* gaseous MoCp2Cl⁻, anion of: chlorobis(cyclopentadienyl)molybdenum: ωB97M-V//ωB97X-D3(BJ) GS spin multiplicity 1
* gaseous SnCl(NH2)2⁺, cation of: diamidochlorotin: ωB97M-V//ωB97X-D3(BJ) GS spin multiplicity 1
* gaseous IrCp(N2)⁺, cation of: (cyclopentadienyl)(dinitrogen)iridium: ωB97M-V//ωB97X-D3(BJ) GS spin multiplicity 2
* gaseous MeCp⁻, anion of: methylcyclopentadienyl radical: ωB97M-V//ωB97X-D3(BJ) GS spin multiplicity 1
* gaseous InF2: ωB97M-V//PBE0-D3(BJ) multiplicity of the most stable spin state 2
* gaseous FeCl(CO)4⁻, anion of: tetracarbonylchloroiron: ωB97M-V//ωB97X-D3(BJ) GS spin multiplicity 1
* gaseous PtBr2⁺, cation of: platinum dibromide: ωB97M-V//ωB97X-D3(BJ) (remark: a ground state's spin is unsure) GS spin multiplicity 2
* gaseous RhO3, name: rhodium trioxide: ωB97M-V//ωB97X-D3(BJ) (remark: spin-contaminated) GS spin multiplicity 2
* gaseous BH2⁻, anion of: boron dihydride: ωB97M-V//ωB97X-D3(BJ) (remark: a ground state's spin is unsure) GS spin multiplicity 3
* gaseous WO(NH2)2⁻, anion of: diamidooxotungsten: ωB97M-V//ωB97X-D3(BJ) GS spin multiplicity 2
* gaseous W(C6H6)(CO)3⁺, cation of: (benzene)tricarbonyltungsten: ωB97M-V//ωB97X-D3(BJ) GS spin multiplicity 2
* gaseous RhF5, name: rhodium pentafluoride: ωB97M-V//ωB97X-D3(BJ) GS spin multiplicity 3
* gaseous RhOBr2, name: dibromooxorhodium: ωB97M-V//ωB97X-D3(BJ) GS spin multiplicity 2
* gaseous HfCl2Br⁺, cation of: bromodichlorohafnium: ωB97M-V//ωB97X-D3(BJ) GS spin multiplicity 1
* gaseous MoCl(OiPr)4: ωB97M-V//PBE0-D3(BJ) multiplicity of the most stable spin state 2
* gaseous WH5⁻, anion of: tungsten pentahydride: ωB97M-V//ωB97X-D3(BJ) GS spin multiplicity 3